compound; space group; system; functional; remark; ΔE for the lowest-energy site swap of two unlike atoms [eV]
tetragonal MnCo5Al6; P4/mmm, tetragonal; elements: metals; r²SCAN; -; 0.53
Fe2Co2Al; I4/mmm; elements: metals; r²SCAN; -; -0.24
scheelite-type CaMoO4; I4_1/a, tetragonal; -; r²SCAN; -; 5.68
triclinic MnFe4Ga; P-1, triclinic; -; r²SCAN; -; -0.02
orthorhombic Mn5GeSi2; Cmcm, orthorhombic; elements: metals; r²SCAN; -; 0.05
orthorhombic Tl2Cu2SnTe4; Fmm2, orthorhombic; -; r2SCAN+rVV10; another defect is cheaper; 0.97
rhombohedral Fe3Co2; R-3m, rhombohedral; -; r²SCAN; -; 0.11
hexagonal ScNbN2; P6_3/mmc, hexagonal; elements: metals; r²SCAN; -; 2.14
triclinic Li4Ni3Ti3Sb2O16; P1, triclinic; elements: metals; r2SCAN+U; -; -0.04
orthorhombic SrGaP; Pnma, orthorhombic; -; r²SCAN; -; 2.93
Fe5Al6; I4/mmm; elements: metals; r²SCAN; -; 0.73
KHoO2; R-3m; -; r²SCAN; -; 3.46
Heusler Co2ZrSn; Fm-3m, cubic; -; r²SCAN; -; 2.88
Ag2CdSiSe2S2; C2; -; HSE06; -; 0.22
monoclinic Cu2TiSe3; C2/m, monoclinic; elements: metals; r2SCANh; -; 1.33
Mn6Co5In; Cmmm; -; r²SCAN; -; -0.18